Calculations on Cu2PS4 (space group I-42m) with r2SCAN yield a density of 3.49 g/cm³, an energy above the convex hull of competing phases of -3 meV/atom, an atomisation energy per atom of 3.61 eV/atom and a N(EF) of 0.69 per eV per atom.
With HSE06+D3, we obtain for Ag2SiTeS2 (space group Cmc21) a calculated minimum direct band gap of 2.34 eV, a density of 5.17 g/cm³ and an energy above the convex hull of competing phases of 130 meV/atom.
With r2SCAN, we obtain for LaZrSbO6 (space group P312) a formation enthalpy of -2.92 eV/atom.
With an optimally tuned hybrid with spin-orbit coupling, we obtain for SnZrSe4 (space group Imm2) a calculated energy band gap of 1.23 eV.
Calculations on chalcopyrite copper gallium sulfide with strained cells' stresses (r2SCAN+rVV10) yield a longitudinal modulus used as AMSET input of 142 GPa.
With r2SCAN, we obtain for Sr3Au2 (space group R-3) a density of 6.57 g/cm³, an energy above the convex hull of competing phases of -6 meV/atom, an atomisation energy per atom of 3.13 eV/atom and a N(EF) of 0.54 per eV per atom.
Calculations on GaCdAsS (space group R3m) with DD-r2SCANH with spin-orbit coupling yield a DD-r2SCANH minimum direct gap minus fundamental gap of 0.00 eV.
Calculations on ilmenite-type VCuO3 (space group R-3) with r2SCAN yield a phononic thermal conductivity κph parallel to the crystallographic a axis at 300 K from the BTE at the r2SCAN level of 4.72 W m-1 K-1, a lattice thermal conductivity along the b axis at 300 K (BTE, r2SCAN) of 4.72 W m-1 K-1, a κph ∥ c (300 K, BTE, r2SCAN) of 2.76 W m-1 K-1, a phonon mean free path at which the normalized cumulative κL reaches 0.5 (BTE with r2SCAN, T = 300 K) of 17.9 nm, an average lattice thermal conductivity κL at 300 K without isotope scattering (Boltzmann transport equation, r2SCAN) of 4.08 W m-1 K-1 and a four-phonon (4ph) share of scattering among the phonons responsible for heat transport at 300 K from the Peierls–Boltzmann equation in r2SCAN of 19.2 %.
Calculations on Ir2Ba3O9 (space group R-3m) (gap: own, wavelength: 248, period: 100, width: 30, height: 150) with Meep, on r2SCAN yield a WGP extinction ratio at 248 nm of 19.0 dB and a 248 nm transmittance as a wire-grid polarizer of 53 %.
With Boltzmann equation in r2SCAN, we obtain for ordered InSb0.5P0.5 (space group I-42d) a wave-like tunneling fraction of the lattice thermal conductivity at 300 K from the Boltzmann transport equation with r2SCAN of 0.78 %, a max/min LTC anisotropy at 300 K (DFT-r2SCAN + BTE) of 1.04, a lattice thermal conductivity along the least conductive direction at 300 K (BTE, r2SCAN) of 13.51 W m-1 K-1, a r2SCAN BTE mode-averaged phonon linewidth normalized by frequency at 300 K of 0.61 % and an isotropic average of the lattice thermal conductivity at 300 K at the r2SCAN level of 13.9 W m-1 K-1.
With r2SCAN, we obtain for Tl5HgTe2 (space group Pbam) an average volume per atom of 32.0 Å³/atom.
With AMSET without the carriers' screening of phonons (r2SCAN's bands fitted to HSE06's, with spin-orbit coupling), we obtain for ZrGeO3 (space group R-3) a polar optical phonon (POP) fraction of intrinsic hole scattering at 900 K of 99 %, an AMSET p-type PF_best/PF_worst at 900 K and the optimal doping for the best axis of 1.7, a peak thermoelectric power factor (PF) for holes along the most favorable axis calculated with AMSET at 900 K of 2.6 μW/(cm K²), an electrical conductivity σ computed with AMSET for 10¹⁹ cm⁻³ hole doping at 900 K of 6 S/cm and a hole drift mobility μ computed using AMSET at a carrier density of 10¹⁹ cm⁻³ and 900 K of 4 cm2/V·s.
With r2SCAN+U+rVV10, we obtain for Ti3Sr4O10 (space group I4/mmm) a calculated minimum direct band gap of 2.81 eV.
With r2SCAN, we obtain for wurtzite-derived Mg2SbN3 a maximum directional lattice thermal conductivity at 300 K from the Boltzmann transport equation with r2SCAN of 47.82 W m-1 K-1 and a r2SCAN isotope effect P = (κ_pure − κ_nat)/κ_nat on the lattice thermal conductivity at 300 K of 3.6 %.
Calculations on ZnHg2Te3 (space group Cc) with Boltzmann equation in r2SCAN+rVV10 yield a coherence fraction κC/(κP + κC) at 300 K in vdW-corrected r2SCAN of 16.24 %, a max/min LTC anisotropy at 300 K (DFT-r2SCAN + BTE) of 1.33, a lattice thermal conductivity along the least conductive direction at 300 K (BTE, r2SCAN) of 0.51 W m-1 K-1, a mean phonon Γ/ω (r2SCAN+vdW, 300 K) of 6.3 % and an average lattice thermal conductivity at 300 K from the Boltzmann transport equation with r2SCAN of 0.61 W m-1 K-1.
With r2SCAN0, we obtain for Sn3Ba2O8 (space group C2/m) a calculated energy band gap of 5.08 eV.